DFT results

| Compound | Case | Theory | Remark | Energy (enthalpy) relative to AbBcBbA BcCaCcB stacking [meV per unit cell] |
|---|---|---|---|---|
| parallel bilayer of WSi2N4 in AbBcBbA AbBcBbA stacking | layers pressed together at 1 GPa, registry given from bottom to top, anions as capital letters | HSE06-D3(BJ) on r²SCAN+rVV10 geometries | not checked against measurements; sensitive to the layer spacing, which this method didn't relax | 112.06 |